Calculated properties

DFT (r2SCAN) run on monoclinic Zr3CS3 [No. 11] finished: Zr–C nearest-neighbor distance = 2.30 angstrom, Zr–S nearest-neighbor distance = 2.52 angstrom
r²SCAN+rVV10 run on monoclinic Rb3BiNp2Se6 [No. 12] finished: Np–Se nearest-neighbor distance = 2.95 angstrom, Bi–Se nearest-neighbor distance = 2.97 angstrom, Rb–Se nearest-neighbor distance = 3.42 angstrom
DFT (r2SCAN) run on tetragonal SrPd2As2 [No. 139] finished: Pd–As nearest-neighbor distance = 2.51 angstrom, Sr–As nearest-neighbor distance = 3.31 angstrom
DFT (r2SCAN) run on rhombohedral Na2CaHf3O8 [No. 160] finished: Hf–O nearest-neighbor distance = 2.05 angstrom, Ca–O nearest-neighbor distance = 2.22 angstrom, Na–O nearest-neighbor distance = 2.25 angstrom
r²SCAN+rVV10 run on Tl5In3Se8 [P-42m] finished: In–Se nearest-neighbor distance = 2.62 angstrom, Tl–Se nearest-neighbor distance = 2.69 angstrom
DFT (r2SCAN) run on Ni3PtZn4 [Pmmm] finished: Ni–Zn nearest-neighbor distance = 2.47 angstrom, Pt–Zn nearest-neighbor distance = 2.55 angstrom
DFT (r2SCAN) run on monoclinic Sr4PdSn [No. 15] finished: Sr–Pd nearest-neighbor distance = 3.13 angstrom, Sr–Sn nearest-neighbor distance = 3.42 angstrom
DFT (r2SCAN) run on monoclinic Ca8MgPt2 [No. 12] finished: Ca–Pt nearest-neighbor distance = 3.00 angstrom, Ca–Mg nearest-neighbor distance = 3.43 angstrom